Computed values

| formula | space group | case | theory | remark | result |
|---|---|---|---|---|---|
| layer of I adatoms on the Si-terminated TiSi(210) surface (b < c < a setting) | - | in-plane cell area 0.97 nm² | rev-vdW-DF2 | - | φ (coverage 5.1 nm⁻²) 5.06 eV; average net Bader charge on each adsorbate at 5.1 nm^-2 -0.42 e; φ (coverage 6.2 nm⁻²) 4.95 eV; average net Bader charge on each adsorbate at 6.2 nm^-2 -0.41 e; φ (coverage 7.2 nm⁻²) 4.98 eV; average net Bader charge on each adsorbate at 7.2 nm^-2 -0.39 e |
| initially clean Ni(100) after adsorption of 12.5 H atoms per nm² | - | surface area of 0.96 nm² per cell | r2SCAN+rVV10 | this method missed its lab check on level shifts | E_vac − EF 5.09 eV; Φ(modified) − Φ(unmodified) 0.04 eV |
| orthorhombic titanium disilicide | No. 70 | unsupported (010) film with a thickness of 0.62 nm, made, slab of 9 atomic planes with two silicon-terminated surfaces, each cut 0.72 Å above the next titanium plane, indexed with a shortest and c longest | PBEsol on rescaled r2SCAN geometries | this method missed its lab check on elements' work functions | electron work function 4.58 eV |
| cyclopentadienyl (Cp) adlayer on Pt(111) | - | in-plane cell area 1.29 nm² | rev-vdW-DF2 | - | φ (coverage 0.8 nm⁻²) 4.97 eV; average net Bader charge on each adsorbate at 0.8 nm^-2 0.12 e; φ (coverage 1.6 nm⁻²) 4.28 eV; average net Bader charge on each adsorbate at 1.6 nm^-2 0.05 e; φ (coverage 2.3 nm⁻²) 3.87 eV; average net Bader charge on each adsorbate at 2.3 nm^-2 -0.04 e |
| cubic cobalt aluminide | No. 221 | unsupported (111) film with a thickness of 3.02 nm, made, 37 atomic layers, symmetric Al termination | r2SCAN on rescaled PBEsol geometries | this method missed its lab check on elements' work functions | electron work function 4.73 eV |
| initially clean Ru(0001) after adsorption of 15.9 H atoms per nm² | - | surface area of 0.76 nm² per cell | RPBE//r2SCAN+rVV10 | r2SCAN+rVV10 missed its lab check on level shifts | E_vac − EF 4.84 eV; Φ(modified) − Φ(unmodified) 0.04 eV |
| cubic titanium nitride | No. 225 | unsupported (100) film with a thickness of 0.64 nm, made, 3-atomic-layer slab, ordered F adsorption on the top side at a coverage of 5.6 × 10¹⁴ atoms/cm² | PBEsol on rescaled r2SCAN geometries | this method missed its lab check on elements' work functions | average work function of the top and bottom surfaces 4.20 eV |
| Ir(211) slab with a SiH adsorbate layer | - | in-plane cell area 1.09 nm² | rev-vdW-DF2 | at best metastable in rev-vdW-DF2 | φ (coverage 14.6 nm⁻²) 4.16 eV; average net Bader charge on each adsorbate at 14.6 nm^-2 0.79 e |
| layer of adsorbed CH3 on Si-terminated hexagonal MoSi2(10-11) | - | in-plane cell area 1.07 nm² | rev-vdW-DF2 | - | φ (coverage 0.9 nm⁻²) 4.71 eV; average net Bader charge on each adsorbate at 0.9 nm^-2 -0.61 e; φ (coverage 2.8 nm⁻²) 4.36 eV; average net Bader charge on each adsorbate at 2.8 nm^-2 -0.63 e; φ (coverage 3.7 nm⁻²) 4.30 eV; average net Bader charge on each adsorbate at 3.7 nm^-2 -0.63 e |
| an adlayer of acac on Al-terminated θ-CuAl2(001) | - | 1.46 nm² cell, acac: acetylacetonate | rev-vdW-DF2 | - | φ (coverage 0.7 nm⁻²) 3.65 eV; average net Bader charge on each adsorbate at 0.7 nm^-2 -2.48 e |
| H adatom overlayer on Hf/N-terminated HfN(100) | - | in-plane cell area 1.03 nm² | rev-vdW-DF2 | the program warned about an electronic state | φ (coverage 1.0 nm⁻²) 3.29 eV; average net Bader charge on each adsorbate at 1.0 nm^-2 -0.60 e; φ (coverage 3.9 nm⁻²) 4.91 eV; average net Bader charge on each adsorbate at 3.9 nm^-2 -0.56 e; φ (coverage 9.7 nm⁻²) 4.67 eV; average net Bader charge on each adsorbate at 9.7 nm^-2 -0.51 e |
| initially clean Al(110) after adsorption of 13.3 Cl atoms per nm² | - | surface area of 0.90 nm² per cell | RPBE//r2SCAN+rVV10 | a rebuilt layer, which a real surface needn't reach; r2SCAN+rVV10 missed its lab check on level shifts | E_vac − EF 5.46 eV; Φ(modified) − Φ(unmodified) 1.44 eV |
| cubic molybdenum | No. 229 | unsupported (100) film with a thickness of 1.1 nm, made, 7-atomic-layer slab, ordered H adsorption on the top side at a coverage of 10.1 × 10¹⁴ atoms/cm² | RPBE on rescaled r2SCAN geometries | this method missed its lab check on elements' work functions | average work function of the top and bottom surfaces 4.13 eV |
| tetragonal titanium aluminide | No. 123 | free-standing [100] nanowire (d = 0.45 nm), indices of the four-atom cell, 4 atoms per repeat, as Al2Ti2 | PBEsol on rescaled r2SCAN geometries | this method missed its lab check on elements' work functions | electron work function 3.69 eV |
| cubic nickel monoaluminide | No. 221 | unsupported (110) film with a thickness of 1.42 nm, made, 7-atomic-layer-thick film | DFT-r2SCAN | this method missed its lab check on elements' work functions | electron work function 4.84 eV |
| pseudomorphic Rh on Cu(110) | - | 3 monolayers | r2SCAN+rVV10 | - | work function, φ 4.81 eV; d_min(first layer–Cu_sub) 2.58 Å; average Bader charge of the first-layer atoms -0.13 e; magnitude of the Hirshfeld spin moment per top-layer atom 0.43 μB; top-layer d-band centroid relative to the Fermi energy -1.89 eV |